{"formula": "Be35CoSe36", "sg": "P1", "xc": "HSE06", "calculated bandgap energy [eV]": 2.81}
{"formula": "rhombohedral Zr2PSe2 (0001)", "sg": "R-3m, #166", "xc": "r²SCAN+rVV10", "work function [eV]": 5.46}
{"formula": "orthorhombic KLi2BO3", "sg": "Pmmn, #59", "lab value": "KLi2BO3 (Pnma): density 2.25 g/cm³ (single crystal, calculated from the measured cell, X-ray diffraction)", "xc": "r²SCAN", "density [g/cm3]": 2.26, "energy relative to competing phases [meV per atom]": 14, "cohesive energy E_c [eV per atom]": 4.99}
{"formula": "cubic V12RhGe3", "sg": "Fm-3, #202", "xc": "r²SCAN", "enthalpy of formation [eV per atom]": -0.37}
{"formula": "ScPd", "sg": "Pm-3m", "xc": "GGA-PBEsol", "G [GPa]": 42, "E [GPa]": 112}
{"formula": "rhombohedral CaVO2 (10-14)", "sg": "R-3m, #166", "case": "on: cation", "xc": "r²SCAN+U", "oxygen adatom adsorption energy E_ad at a cationic metal or metalloid site [eV]": -0.69}
{"formula": "orthorhombic Al2CS", "sg": "Pna2_1, #33", "xc": "r²SCAN", "average volume per atom [Å3/atom]": 15.2}
{"formula": "rhombohedral La2NiOsO6", "sg": "R-3, #148", "xc": "r²SCAN", "density [g/cm3]": 8.43, "energy relative to competing phases [meV per atom]": 57, "cohesive energy E_c [eV per atom]": 6.22}